r²SCAN gives cleavage along a (111) plane doped with Ca at Al sites in cubic Al (Fm3̄m, No. 225) (calcium sheet concentration 3.63/nm², equivalent to 1 in every 4 primitive planar cells, neutral supercell, split at an interlayer distance of 2.30 Å) (remark: not checked against measurements) an ideal work of separation to form two relaxed surfaces of 1.151 J m-2.
ωB97M-V/SMD//B3LYP-D4 predicts that the breaking of the Si-Si bond by HF in aqueous solution (SiGe modeled as the cluster SiH₂(OH)-Si(GeH₃)₃) (associative pathway, 3 additional explicit waters, etchant concentration 1 mol/L) (remark: this method missed its lab check; the change with temperature is unreliable) has a largest free energy barrier at 80 °C measured from the reactants or any preceding minimum of 72.0 kJ mol⁻¹ and a log10 k (Eyring, per bond, k in s⁻¹, 80 °C, 1 M etchant) of 2.2.
r²SCAN gives interstitial N at the coincidence interface of tetragonal WSi2(110) with Ti-terminated TiN(111) (most stable interstitial site, one solute atom per 0.71 nm², matched at 4:9 surface cells, rotated by 0.2°, TiN strained by 1.2% and 0.4%) (remark: not checked against measurements; an idealized interface, with no sites tried inside the TiN) an interstitial segregation energy with respect to bulk WSi₂ (negative if segregation is exothermic) of -3.96 eV.
PBEsol ΔSCF on r²SCAN+rVV10 geometries predicts that an N atom (bonded to H and 2 C, and to Si of the surface) of intact adsorbed HNMe2 on Si(100)-(2×1):F with F–Si–Si–F dimers (surface coverage 0.85 nm⁻²) (remark: not checked against measurements) has a core-level N 1s binding-energy shift (relative to N bonded to H and 2 C in gaseous HNMe2) of 1.41 eV.
ωB97M-V without VV10//ωB97X-D3(BJ) predicts that gaseous TiCl2(NEtMe) (name: dichloro(ethylmethylamido)titanium) has a permanent dipole moment of 3.91 D.
harmonic transition-state theory on r²SCAN+rVV10//rev-vdW-DF2 gives loss of N(CH₃)₂ from surface-bound AlH₂(N(CH₃)₂), giving AlH₂* + N(CH₃)₂*, on Al/Ir-terminated IrAl(110) (remark: the same calculation in rev-vdW-DF2 missed its lab check on barriers; a bond is so stretched that an adsorbate may be little more than its pieces) a decadic logarithm of the forward rate coefficient in s⁻¹ at 200 °C of 0.0, a decadic logarithm of the forward rate coefficient in s⁻¹ at 300 °C of 1.9, a decadic logarithm of the forward rate coefficient in s⁻¹ at 400 °C of 3.3 and a log10(k_rev/s⁻¹) at 300 °C, per site at unit coverages of 10.0.
r²SCAN predicts that In at the coincidence boundary between Cu (111) and Ru (0001) (1 solute per 0.72 nm², 13:12 surface unit cell match, twist angle 16.1°, Ru strain -2.7% and -2.7%) (remark: this method missed its lab check; an idealized interface, with no sites tried inside the Ru; the conductor would break within itself first) has an effect of solute on work of separation, per solute atom, Rice-Wang (positive = cohesion-enhancing, negative = embrittling), Ru-side fracture surface carrying the solute of -0.78 eV and a ΔW_sep (solute on the Ru fracture surface) of -0.17 J m-2.
harmonic transition-state theory on r²SCAN+rVV10//rev-vdW-DF2 gives the cleavage of adsorbed SiFI₃ into adsorbed SiI₃ and one F adatom on the Si-terminated (021) face of TiSi₂ in the C49 structure (lattice constants ordered a < c < b) (remark: the same calculation in rev-vdW-DF2 missed its lab check on barriers; the path may rise further; only an estimate, as no saddle converged) a decadic logarithm of the forward rate coefficient in s⁻¹ at 200 °C of 11.6, a decadic logarithm of the forward rate coefficient in s⁻¹ at 300 °C of 11.8, a decadic logarithm of the forward rate coefficient in s⁻¹ at 400 °C of 12.0 and a common logarithm of the reaction probability per molecule striking the surface from the gas at 300 °C of -1.0.
rev-vdW-DF2 predicts that an ordered monolayer of the phosphonic acid C11H25O3P (R-PO(OH)2 → RPO3H* + H*, R = undecyl, H* on a surface anion) on clean α-Al₂O₃(0001) surface (2-molecule cell, 3.41 molecules/nm²) (remark: this kind of calculation missed its lab check; such changes were mostly too negative; protons moved, so the layer isn't quite the equation's product; includes a rearrangement of the surface) has a work function shift ΔΦ on coating (vacuum-level step, excluding band bending) of 0.05 eV.
harmonic transition-state theory on r²SCAN+rVV10//rev-vdW-DF2 predicts that the surface reaction NH₃(ads) → NH₂(ads) + H(ads) on Ir(111) precovered with 1.9 ethylcyclopentadienyl groups per nm² (surface cell area 1.61 nm²) (remark: the same calculation in rev-vdW-DF2 missed its lab check on clean surfaces' barriers) has a decadic logarithm of the forward rate coefficient in s⁻¹ at 200 °C of 1.2, a decadic logarithm of the forward rate coefficient in s⁻¹ at 300 °C of 3.2, a decadic logarithm of the forward rate coefficient in s⁻¹ at 400 °C of 4.5 and a log10(k_rev/s⁻¹) at 300 °C, per site at unit coverages of 6.2.
RPBE predicts that interstitial carbon at the asymmetric Σ27 grain boundary (1 4̄ 1)/(1̄1 4̄ 5) in body-centred cubic molybdenum (35.4° misorientation) (site at rank 2 of 67 in descending stability according to a machine-learned interatomic potential, solute atoms per area 0.79 nm⁻²) (remark: not checked against measurements; the solute changed the boundary's structure) has a solute segregation energy with respect to the most stable solute site in bulk Mo (negative for attraction) of -2.37 eV.
harmonic transition-state theory on rev-vdW-DF2 gives the fragmentation of the adsorbed Al(acac)Cl complex into surface-bound AlCl and acac species on RhAl(110) terminated by a layer of aluminum and rhodium atoms (acac: acetylacetonate) (remark: this method missed its lab check on barriers; no saddle was found on the path) a decadic logarithm of the forward rate coefficient in s⁻¹ at 200 °C of 4.4, a decadic logarithm of the forward rate coefficient in s⁻¹ at 300 °C of 6.5, a decadic logarithm of the forward rate coefficient in s⁻¹ at 400 °C of 7.8 and a log10(k_rev/s⁻¹) at 300 °C, per site at unit coverages of 13.0.
ωB97M-V//ωB97X-D3(BJ) predicts that the gas-phase dissociative electron attachment e⁻ + NbO(OMe) → NbO⁻ + OCH3 (remark: not checked against measurements) has a thermodynamic energy threshold E_thr at 0 K of 3.01 eV.
ωB97M-V//r²SCAN+rVV10 gives the reaction O-H* + Ru(chd)(CO)3 → O-Ru(CO)3(chd·H)* (Ru(chd)(CO)3 = tricarbonyl(1,3-cyclohexadiene)ruthenium) at a full inhibitor layer of butylphosphonic acid (bound by BuPO3H2 + OH* → PC4H10O3* + H2O; 3.4 per nm²) on amorphous SiO2 with 4.1 OH per nm² (1.45 nm² cell) (remark: not checked against measurements; from a constrained structure, not a true saddle; one patch of a glass that a learned potential made; the slab has a lower form) a transition-state energy referenced to the reactants at infinite separation of 4.51 eV, an activation energy E_a referenced to the adsorbed state of 5.34 eV and a shift of the transition-state energy by the inhibitor, inhibited less uninhibited surface, each at its best site of 4.61 eV.
HSE06 + Boltzmann transport with a constant mean free path gives orthorhombic Au1 Ge1 Na1 (Imm2, No. 44) (structure optimized with r2SCAN, axes chosen so that c > b > a) (remark: not checked against measurements) a [ρ(B) − ρ(0)]/ρ(0) (orbital, B ⊥ J, mean of three axes, Bλ = 100 T nm) of 0.69 %, a [ρ(B) − ρ(0)]/ρ(0) (orbital, B ⊥ J, mean of three axes, Bλ = 1000 T nm) of 27 %, an ordinary (orbital) longitudinal magnetoresistance averaged over three axes at a field–mean-free-path product of 100 T nm of 0.44 % and an ordinary (orbital) longitudinal magnetoresistance averaged over three axes at a field–mean-free-path product of 1000 T nm of 15 %.
ωB97X-D3(BJ) predicts that gaseous Ni(CO)(PF3)⁻ (doublet, anion of: carbonyl(trifluorophosphine)nickel) has a r(Ni-C) of 1.771 Å, a r(Ni-P) of 2.009 Å and an angle subtended at Ni by C and P of 164 degrees.